Q: What does ωB97X-D3(BJ) give for gaseous HfF4(OH2) (name: aquatetrafluorohafnium)?
A: The zero-point energy is 0.896 eV, the harmonic frequency of the softest vibrational mode is 86 cm⁻¹ and the highest harmonic frequency is 3918 cm⁻¹.

Task: estimate the ωB97X-D3(BJ) result for gaseous GaMe2⁺ (singlet, cation of: dimethylgallium).
Answer: zero-point energy 1.965 eV

Task: estimate the ωB97X-D3(BJ) result for gaseous MoCp(OH)⁺ (quartet, cation of: (cyclopentadienyl)(hydroxo)molybdenum).
Answer: zero-point energy 2.684 eV

Q: What does ωB97X-D3(BJ) give for gaseous GeCl4(py) (name: tetrachloro(pyridine)germanium)?
A: The zero-point energy is 2.661 eV.

Task: estimate the ωB97X-D3(BJ) result for gaseous SO3⁻ (doublet, anion of: sulfur trioxide).
Answer: zero-point energy 0.307 eV

Q: What does ωB97X-D3(BJ) give for gaseous Co(OH)⁺ (quartet, cation of: hydroxocobalt)?
A: The zero-point energy is 0.325 eV.

Task: estimate the ωB97X-D3(BJ) result for gaseous Ni(PF3)2 (name: bis(trifluorophosphine)nickel).
Answer: zero-point energy 0.570 eV

Q: What does ωB97X-D3(BJ) give for gaseous GaMe2(CH2SiMe3)⁺ (doublet, cation of: dimethyl(trimethylsilylmethyl)gallium)?
A: The zero-point energy is 5.704 eV.

Task: estimate the ωB97X-D3(BJ) result for gaseous MoCl3Br (name: bromotrichloromolybdenum).
Answer: zero-point energy 0.130 eV, harmonic frequency of the softest vibrational mode 81 cm⁻¹ and highest harmonic frequency 452 cm⁻¹

Q: What does ωB97X-D3(BJ) give for gaseous VO⁺ (triplet, cation of: vanadium monoxide)?
A: The zero-point energy is 0.074 eV and the vibrational constant ω$_{e}$ is 1198 cm⁻¹.

Q: What does ωB97X-D3(BJ) give for gaseous PdF4 (name: palladium tetrafluoride)?
A: The zero-point energy is 0.205 eV, the harmonic frequency of the softest vibrational mode is 80 cm⁻¹ and the highest harmonic frequency is 686 cm⁻¹.

Task: estimate the ωB97X-D3(BJ) result for gaseous TeMe(SiH3)⁻ (doublet, in loosely held pieces, anion of: methyl(silyl)tellurium).
Answer: zero-point energy 1.533 eV

Q: What does ωB97X-D3(BJ) give for gaseous RuCp(SiH3)(CO)⁺ (doublet, cation of: carbonyl(cyclopentadienyl)(silyl)ruthenium)?
A: The zero-point energy is 3.267 eV.

Q: What does ωB97X-D3(BJ) give for gaseous Ru(acac)3⁻ (singlet, anion of: tris(acetylacetonato)ruthenium)?
A: The zero-point energy is 9.264 eV.

Task: estimate the ωB97X-D3(BJ) result for gaseous SnHCl2⁺ (singlet, cation of: dichlorohydridotin).
Answer: zero-point energy 0.251 eV

Task: estimate the ωB97X-D3(BJ) result for gaseous AlCl3(thf)⁺ (doublet, cation of: trichloro(tetrahydrofuran)aluminium).
Answer: zero-point energy 3.411 eV

Task: estimate the ωB97X-D3(BJ) result for gaseous P2⁻ (doublet, anion of: diphosphorus).
Answer: zero-point energy 0.046 eV and vibrational constant ω$_{e}$ 741 cm⁻¹

Q: What does ωB97X-D3(BJ) give for gaseous B(vinyl)⁺ (doublet, cation of: vinylboron)?
A: The zero-point energy is 1.164 eV, the harmonic frequency of the softest vibrational mode is 228 cm⁻¹ and the highest harmonic frequency is 3254 cm⁻¹.

Task: estimate the ωB97X-D3(BJ) result for gaseous InMe(CF3)⁺ (singlet, cation of: methyl(trifluoromethyl)indium).
Answer: zero-point energy 1.359 eV

Q: What does ωB97X-D3(BJ) give for gaseous MoO (name: molybdenum monoxide)?
A: The zero-point energy is 0.063 eV and the vibrational constant ω$_{e}$ is 1014 cm⁻¹.

Q: What does ωB97X-D3(BJ) give for gaseous Rh(PF3)3⁻ (singlet, anion of: tris(trifluorophosphine)rhodium)?
A: The zero-point energy is 0.817 eV.

Q: What does ωB97X-D3(BJ) give for gaseous HfClBr⁺ (doublet, cation of: bromochlorohafnium)?
A: The zero-point energy is 0.053 eV.

Task: estimate the ωB97X-D3(BJ) result for gaseous TiCl(NH3)⁺ (triplet, cation of: amminechlorotitanium).
Answer: zero-point energy 1.083 eV, harmonic frequency of the softest vibrational mode 79 cm⁻¹ and highest harmonic frequency 3547 cm⁻¹

Task: estimate the ωB97X-D3(BJ) result for gaseous TiClBr3⁺ (doublet, cation of: tribromochlorotitanium).
Answer: zero-point energy 0.125 eV, harmonic frequency of the softest vibrational mode 57 cm⁻¹ and highest harmonic frequency 564 cm⁻¹